First-principles data

DFT-PBEsol run on CoNi3Pt4 (I4/mmm) finished: E_form = -0.1 eV per atom
DFT-PBEsol run on LaCo2B2 (I4/mmm, #139), uniaxial strain ∥ [001]: +1.5% finished: DOS near EF (about ±0.2 eV) = 0.449 states/eV per atom, elastic strain energy = 1.446 meV per atom, applied uniaxial stress (σ > 0 for tension) = 2.355 GPa
DFT (r2SCAN) run on Cr2Co3Ir3 (Fmmm, #69), under uniaxial strain of +2.25% in the [100] direction, other dimensions fixed (remark: doubtful) finished: DOS near EF (about ±0.2 eV) = 0.755 states/eV per atom, near-EF spin polarization = -46.58 %, maximum spin magnetic moment on a single atom = 2.803 μ_B
DFT (r2SCAN) run on Ca4Mg2As2BiSb (Cm, #8) finished: V/N = 28 Å^3/atom
revTPSS run on RaSnF6 (R-3, #148) finished: calculated minimum direct band gap = 5.417 eV
HISS run on FePdS2 (P-6m2, #187), at p = 4 GPa (remark: doubtful) finished: V/N = 17 Å^3/atom
DFT-PBEsol run on CsVAs2Se7 (C2), on the lattice of CsVAs2S7 finished: mean distance to the closest neighbouring atom = 2.486 angstrom, average nearest-neighbor distance at the 2-coordinate Se site = 2.432 angstrom
hybrid DFT (HSE06) run on Pb5Se5O (C2/m) finished: calculated band-gap energy = 0.0 eV
DFT-PBEsol run on Ag2HfSSe2 (C2/m, #12) finished: directionally averaged hole effective mass (harmonic mean) = 0.691 m_0, median optical excitation energy = 3.547 eV
hybrid DFT (HSE06) run on V4AuAlB2 (P-6m2, #187) finished: V/N = 12 Å^3/atom
r²SCAN+rVV10 run on ZrSnSe4, free-standing 2D crystal finished: DOS near EF (about ±0.2 eV) = 0.131 states/eV per atom
mTASK run on Sc2PdRh (P4/mmm, #123) finished: DOS near EF (about ±0.4 eV) = 0.365 states/eV per atom
HSE12 run on Hg3Zn5S5Se3 (P3m1, #156), under biaxial strain of +1% in the (0001) plane finished: calculated band-gap energy = 1.1 eV
PBEsol+SOC run on MnFe2Al4 (R-3m, #166), at p = 5 GPa (remark: doubtful) finished: net spin moment = 0.0 Bohr magnetons per atom
DFT-PBEsol run on Fe3PtNi4 (Pmmm) finished: V/N = 11 Å^3/atom
DFT (LDA) run on MnIrNiAl (Pmmm, #47) finished: lowest optical-branch frequency at the BZ center (negative for an imaginary mode) = 153.2 cm-1
rev-vdW-DF2 run on PdPtSe2O6 (P-1, #2), uniaxial strain ∥ [001]: -2% finished: V/N = 15 Å^3/atom
HSE06+D3 run on CClN (Pmmn), at 4.5 GPa finished: lowest optical-branch frequency at the BZ center (negative for an imaginary mode) = 95.97 cm-1
PBE0@PBE run on CaIrO3-type gallia (Cmcm, #63) finished: calculated minimum direct band gap = 3.835 eV [observed: Ga2O3 (β, C2/m): smallest direct gap 4.9 eV (ARPES)]
DFT-PBEsol run on Rh5Co (P-3m1), +0.5% biaxial strain in the (0001) plane finished: net spin moment = 0.3 Bohr magnetons per atom
MACE-MPA-0 (machine-learned potential) run on TiNbMo5 (Fmm2, #42), uniaxial strain ∥ [010]: -0.5% finished: V/N = 16 Å^3/atom
r²SCAN-L run on MoFeIrPb (R3m, #160), using the MoFeIrGe cell parameters finished: net spin moment = 0.0 Bohr magnetons per atom
DFT (r2SCAN) run on Ni6CuAu (P2/m, #10) finished: V/N = 12 Å^3/atom
r²SCAN+rVV10 run on SrPdNiAl5 (Imm2, #44) finished: DOS near EF (about ±0.2 eV) = 0.309 states/eV per atom